Calculated properties

## Pd₆Ca₈Sr (R3̄)
PET-OMat-S (machine-learned potential) results
shear modulus (VRH average): 15.22 GPa
Hill-averaged Young's modulus: 40.34 GPa
C11: 55.80 GPa
C12: 28.78 GPa
C13: 29.47 GPa
C33: 58.51 GPa

## lutetium oxyselenide (P6₃/mmc)
MACE-MPA-0 (machine-learned potential) results
shear modulus (VRH average): 68.17 GPa
Hill-averaged Young's modulus: 172.0 GPa
C11: 217.2 GPa
C12: 94.47 GPa
C13: 64.21 GPa
C33: 207.1 GPa